Computed values

Compound & Symmetry & Theory & Result & measured \\
\hline
W3O12B2 & Cm & r²SCAN & density 5.47 g/cm³; energy above competing phases 40 meV/atom; cohesive energy 6.48 eV/atom & - \\
Ni2YbCaH4 & P4/mmm & r²SCAN & density 6.71 g/cm³; energy above competing phases 84 meV/atom; cohesive energy 3.30 eV/atom; states at Fermi level 0.56 per eV per atom & - \\
CuScS2 & Pnma & r²SCAN+rVV10 & density 3.99 g/cm³; energy above competing phases 11 meV/atom; cohesive energy 5.12 eV/atom & - \\
Bi2AgNa5 & P-6m2 & r²SCAN & density 4.65 g/cm³; energy above competing phases 30 meV/atom; cohesive energy 2.01 eV/atom; states at Fermi level 0.01 per eV per atom & - \\
GaMg3N & Pm-3m & GGA-PBEsol & density 3.36 g/cm³; states at Fermi level 0.30 per eV per atom & - \\
HfNaSe2 & R-3m & r²SCAN+rVV10 & density 6.86 g/cm³; energy above competing phases 42 meV/atom; cohesive energy 4.75 eV/atom; states at Fermi level 0.35 per eV per atom & - \\
rhodium vanadate & I41md & r²SCAN & density 5.96 g/cm³; energy above competing phases 18 meV/atom; cohesive energy 5.41 eV/atom & - \\
HgSiSe3 & P21 & r²SCAN+rVV10 & density 5.79 g/cm³; energy above competing phases 36 meV/atom; cohesive energy 3.11 eV/atom & - \\
cadmium metaarsenate & P-31m & r²SCAN & density 5.97 g/cm³; energy above competing phases -65 meV/atom; cohesive energy 4.06 eV/atom & - \\
Ti2LaO5F & Cm & GGA-PBEsol & density 4.65 g/cm³ & - \\
CdLiPS3 & Cc & r²SCAN & density 3.23 g/cm³; energy above competing phases 101 meV/atom; cohesive energy 3.21 eV/atom & - \\
AlBrCl4 & C2/c & rev-vdW-DF2 & density 2.64 g/cm³; energy above competing phases 34 meV/atom & - \\
Ge4Ir4Sb2S7 & Cmc21 & GGA-PBEsol & density 8.28 g/cm³ & - \\
SrPt & Pm-3m & r²SCAN & density 9.58 g/cm³; energy above competing phases 113 meV/atom; cohesive energy 4.53 eV/atom; states at Fermi level 0.14 per eV per atom & - \\
Al2Co3Si4 & P-3m1 & r²SCAN & density 4.80 g/cm³; energy above competing phases 70 meV/atom; cohesive energy 4.80 eV/atom; states at Fermi level 0.50 per eV per atom & - \\
ThTlSe & P4/nmm & r²SCAN & density 10.51 g/cm³; energy above competing phases 58 meV/atom; cohesive energy 4.65 eV/atom; states at Fermi level 0.46 per eV per atom & - \\
Zn3Rh2Sc & P-3m1 & r²SCAN & density 8.48 g/cm³; energy above competing phases 116 meV/atom; cohesive energy 3.74 eV/atom; states at Fermi level 0.47 per eV per atom & - \\
GaN2H6F3 & C2/m & optB86b-vdW & density 2.69 g/cm³; energy above competing phases -2 meV/atom & - \\
Ni6SiTe2 & I4mm & r²SCAN & density 8.31 g/cm³; energy above competing phases 54 meV/atom; cohesive energy 4.38 eV/atom; states at Fermi level 0.55 per eV per atom & - \\
Ru3P2 & P-3m1 & r²SCAN & density 8.81 g/cm³; energy above competing phases -40 meV/atom; cohesive energy 5.68 eV/atom; states at Fermi level 0.44 per eV per atom & - \\
ordered K0.5Na0.5SbS2 & P21 & r²SCAN+rVV10 & density 3.48 g/cm³; energy above competing phases 28 meV/atom; cohesive energy 3.31 eV/atom & - \\
MoTa2S6 & P3m1 & rev-vdW-DF2 & density 6.39 g/cm³; energy above competing phases 34 meV/atom; states at Fermi level 0.32 per eV per atom & - \\
CsLiWO4 & Cc & r²SCAN & density 4.48 g/cm³; energy above competing phases -25 meV/atom; cohesive energy 5.51 eV/atom & - \\
Bi3O2SI3 & P4mm & r²SCAN+rVV10 & density 7.20 g/cm³; energy above competing phases 66 meV/atom; cohesive energy 3.14 eV/atom & - \\
PtMoGe & Pnma & r²SCAN & density 13.23 g/cm³; energy above competing phases 172 meV/atom; cohesive energy 5.24 eV/atom; states at Fermi level 0.53 per eV per atom & - \\
ZnCaSi & P63/mmc & r²SCAN & density 3.51 g/cm³; energy above competing phases -54 meV/atom; cohesive energy 3.27 eV/atom; states at Fermi level 0.14 per eV per atom & - \\
Re4LaGe2 & Cmmm & r²SCAN & density 13.41 g/cm³; energy above competing phases -5 meV/atom; states at Fermi level 0.41 per eV per atom & - \\
GaFe4B4 & Immm & r²SCAN & density 7.15 g/cm³; energy above competing phases 45 meV/atom; cohesive energy 5.33 eV/atom; states at Fermi level 0.40 per eV per atom & - \\
ScMgAuZn & F-43m & r²SCAN & density 7.70 g/cm³; energy above competing phases -4 meV/atom; cohesive energy 3.23 eV/atom; states at Fermi level 0.52 per eV per atom & - \\
h-boron nitride & P63/mmc & optB86b-vdW & density 2.31 g/cm³ & density 2.27 g/cm³ (h-BN) \\
YCaSe2 & P4/mmm & r²SCAN & density 4.83 g/cm³; energy above competing phases 20 meV/atom; cohesive energy 4.96 eV/atom; states at Fermi level 0.29 per eV per atom & - \\
WOBr2 & C2/m & r²SCAN+rVV10 & density 6.96 g/cm³; cohesive energy 4.72 eV/atom; states at Fermi level 0.28 per eV per atom & WOBr2 (phase not stated): density 6.13 g/cm³ \\